With WC, we obtain for CoNi₃Sc₄(110) surface (space group No. 123) (11.0 Å film) a work function φ of 3.20 eV. With HSE12s, we obtain for SbSc₂Te(112̄0) surface (space group No. 194) (10.2 Å film) a work function φ of 3.70 eV. With hybrid DFT (HSE06), we obtain for SnTiZr(001) surface (space group No. 129) (7.7 Å film) a work function φ of 3.60 eV. With rev-vdW-DF2, we obtain for B₄BaPt₄(001) surface (space group No. 87) (7.0 Å film) (remark: doubtful: the cells may differ in a second way, such as a distortion that only some of them made, so their differences needn't come from the stated change) a work function φ of 4.03 eV. With hybrid DFT (HSE06), we obtain for the (100) surface of WPt3 (space group Pmmn) (9.1 Å film) a work function φ of 5.44 eV. Calculations on Al₆Cu₂Ru(101̄1) surface (space group No. 164) (9.9 Å film) with DFT (PBEsol) yield a work function φ of 4.09 eV. With DFT (PBEsol), we obtain for AgGa₂Sc₂(100) surface (space group No. 127) (6.7 Å film) a work function φ of 3.59 eV. Calculations on Sc₅SnTe₅(100) surface (space group No. 12) (12.2 Å film) with r2SCAN+SOC yield a work function φ of 3.88 eV.